HSE06 on r2SCAN geometries gives an O atom (bonded to 3 In and 1 Zn; 3.42 Å from the defect) at an O vacancy (charge 0; the missing O was bonded to 2 In, 1 Ga and 1 Zn; nearest metals In at 1.5 Å, In at 1.7 Å, Ga at 2.3 Å, Zn at 2.9 Å and Ga at 3.4 Å) in amorphous In-Ga-Zn-O (In:Ga:Zn = 3:1:2) (remark: such values missed their lab check; a learned potential made the glass; includes a lasting rearrangement of the glass; the sign means little, as η is near 1) a nuclear quadrupole coupling constant C_Q of ¹⁷O of -2.19 MHz. DFT (r2SCAN) gives an O atom (bonded to 2 In and 2 Ga at 2.06 to 2.42 Å) in amorphous InGaZnO4 (a-InGaZnO4) (no defects, quench #1) (remark: such values missed their lab check; a learned potential made the glass) a nuclear quadrupole coupling constant C_Q of ¹⁷O of 3.49 MHz and a quadrupolar asymmetry parameter η_Q of 0.76.